DFT results

At the PET-MAD-S 1.6 (machine-learned potential) level, Sr2LiAgTe2F2 (No. 115) shows an energy of mixing from SrLiTeF and SrAgTeF in the P4/nmm structure of 1.937 meV/atom.
At the rVV10 level, a 2D sheet of ytterbium oxybromide (No. 129) (3-layer stack) shows a work function of 6.9 eV.
According to SCAN+rVV10, a neutral germanium-on-platinum antisite (Ge_{Pt}) in HfPtGe (No. 62) (24-atom cell, μ_i = μ_i(pure element)) (remark: doubtful: it includes the strain energy of another functional's geometry) has a defect formation energy of 2.9 eV.
At the HISS level, Ag2SnSe2Te(010) (No. 36) (11.3-Å-thick slab) shows a calculated band gap of 1.7 eV.
According to r2SCAN, lead substituting for platinum (Pb_{Pt}) in Pt2Si3 (No. 194) (with 6.25% lead) has a lattice constant a of 3.963 Å, a lattice constant c of 12.04 Å, a mean distance from the doped site to its 8 nearest neighbours of 2.828 Å and a change in volume per atom of 3.031 %.
According to r2SCANh, a neutral Mo-on-Ni antisite in NiMoF6 (R-3) (32-atom cell) has a calculated widest gap near the Fermi level of 0.970 eV, a calculated gap between filled and empty levels of 0.000 eV, a net spin moment of the cell of 0.000 μB and a largest spin moment on one atom of 2.560 μB.
At the r2SCAN+D3(BJ)-ATM level, the (001) surface of CdHfF6 (Fm-3m) (4.2 Å film) shows a surface energy of 0.4 J/m².
According to r2SCAN+rVV10, Pd2NiTe2(010) (No. 72) (22.5-Å-thick slab) has a surface energy of 0.4 J/m².
At the SevenNet-l3i5 (machine-learned potential) level, NaCu3ZrTeSeS2 (Cm) shows an elastic Debye temperature of 223.0 K.
At the PBEsol level, aluminum substituting for silicon (Al_{Si}) in Hf2ZrSiC4 (No. 156) (substituted fraction x = 1/4) (remark: doubtful) shows a net spin moment of the cell of 0.218 μB and a largest spin moment on one atom of 0.029 μB.
At the r2SCAN+D3(BJ) level, Ba4Pd5Rh3Cd4 (No. 8) shows a density of states within about 0.4 eV of the Fermi level of 0.548 states/eV per atom.
According to HSE06, Hf3NbAl2C2(11-20) (No. 156) (6.4-Å-thick slab) (remark: doubtful: it includes the strain energy of another functional's geometry) has a surface energy of 2.5 J/m².
According to HSE12, the (11-20) surface of In4AlAs3Sb2 (R3m) (8.7 Å film) (remark: doubtful: this k-mesh is coarse for a metal) has an electron affinity of 3.6 eV.
According to MACE-MPA-0 (machine-learned potential), a neutral Se-on-Te antisite in Hf2Se3Te (Pm) (24-atom cell, from the pure elements) (remark: doubtful: it includes the strain energy of another functional's geometry) has a defect formation energy of -0.8 eV.
According to r2SCAN, PdNiSn2 (No. 164) has a density of states within about 0.2 eV of the Fermi level of 0.481 states/eV per atom and a mean Fermi velocity of 7.646 10⁵ m/s.
At the PBEsol level, Ru substituting for Fe (site 1 of 3) in FeGa (R-3m) (1 in 13) shows a density of states within about 0.4 eV of the Fermi level of 0.762 states/eV per atom, a spin polarisation near the Fermi level of -34.69 % and a largest spin moment on one atom of 2.137 μB.
At the r2SCAN level, a neutral native lanthanum interstitial (La_{i}) in LaHfCo10 (No. 47) (calculated in a cell of 24 atoms) shows a largest shift of a host atom of 0.654 Å.
At the r2SCAN level, antimony substituting for tin (Sb_{Sn}) in Pb2SnSe2Te (No. 156) (substituted fraction x = 1/4) shows a lattice constant a of 4.429 Å, a lattice constant c of 10.80 Å, a mean distance from the doped site to its 6 nearest neighbours of 3.081 Å and a change in volume per atom of 0.263 %.
According to HSE06, a neutral aluminum-on-antimony antisite (Al_{Sb}) in Ga3AlP3Sb (No. 25) (32-atom cell, μ_i = μ_i(pure element)) (remark: doubtful: it includes the strain energy of another functional's geometry) has a defect formation energy of 1.5 eV.
According to HSEsol+SOC, LaCoBN(100) (No. 129) (16.6-Å-thick slab) (remark: doubtful: it includes the strain energy of another functional's geometry) has a surface energy of 2.1 J/m².
At the GAM level, a neutral vacant chromium site (Va_{Cr}) (4-fold site) in RbCrCl3 (No. 2) (calculated in a cell of 30 atoms) (remark: not the ground state) shows a net spin moment of the cell of 18 μB and a largest spin moment on one atom of 3.778 μB.
According to PBEsol+DMFT, a (001) slab of FeRh2Al8 (~11 Å thick, indexed on the ordered crystal's axes, outermost Al replaced by In) has a largest lasting moment of a d shell in the paramagnet of 0.505 μB, a largest instantaneous moment of a d shell of 1.769 μB and a mass enhancement of the quasiparticles of 1.363.
At the rVV10 level, Ga substituting for Ti in ZrTiTe4 (P2/m) (1 in 4) shows a substitution energy of 2.1 eV.
According to PBEsol, Cs2Ni3S4(110) (No. 69) (10.1-Å-thick slab) has a largest spin moment on one atom of 0.498 μB.
According to r2SCAN-L, ZrTiCu (No. 107) has a calculated band gap of 0.0 eV.
At the r2SCAN+rVV10 level, the (11-20) surface of La2CoMnO6 (R-3) (10.9 Å film) shows a net moment of 0.6 μB per atom.
According to PET-MAD-S 1.6 (machine-learned potential), Sc4SnC2Se (No. 187) has a bulk modulus of 91 GPa.
At the LDA level, sulfur substituting for nitrogen (S_{N}) (4-fold site) in Li3H3N2 (No. 6) (substituted fraction x = 1/8) shows a calculated gap between filled and empty levels of 0.000 eV.
At the MACE-MPA-0 (machine-learned potential) level, SrCaHgAs2 (No. 36) shows a bulk modulus of 45 GPa.
According to PBEsol+SOC, RuCo4Ni2(100) (No. 107) (3.8-Å-thick slab) has a density of states within about 0.2 eV of the Fermi level of 1.542 states/eV per atom, a largest spin moment on one atom of 1.899 μB and a largest orbital moment on one atom, in size of 0.108 μB.
At the PBEsol level, a neutral vacant lanthanum site (Va_{La}) in La2FePdO6 (No. 148) (calculated in a cell of 30 atoms) (remark: not the ground state) shows a density of states within about 0.4 eV of the Fermi level of 0.325 states/eV per atom, a spin polarisation near the Fermi level of -29.75 %, a net spin moment of the cell of 11.16 μB and a largest spin moment on one atom of 3.157 μB.
According to BLYP+D3, Li2ZnGeS4 (No. 42) (remark: doubtful: the result may have an error that comes from the set-up or the analysis) has a mean electron mass of 0.33 electron masses.